DFT results

crystal & case & method & remark & A$_{iso}$(⁶⁹Ga) [MHz] & anisotropic part (A∥ − a$_{iso}$)/2 of the ⁶⁹Ga hyperfine interaction [MHz] \\
\hline
α-GaN & P–F defect pair (P$_\text{N}$–F$_\text{N}$), charge +1, spin 1/2, about C1 symmetry, nucleus: Ga with 2 N at 1.92 Å and 1 P at 2.23 Å, with the most spin & DD-PBE0 on HSE06 geometries & this charge is never the stable one; the isotropic part lacks core polarization & 1242 & 81.6 \\
monoclinic Ga$_2$O$_3$ & substitutional Pt on the Ga site (Pt$_\text{Ga}$), charge 0, spin 1/2, on the Ga site with 6 O at a mean 2.00 Å, about C1 symmetry, nucleus: Ga with 6 O at 1.94 to 2.06 Å, 3.1 Å from the atom with the most spin & r2SCAN on HSE06 geometries & the isotropic part lacks core polarization; in a test radical the isotropic part was over 25% off the all-electron value & -15.8 & 0.51 \\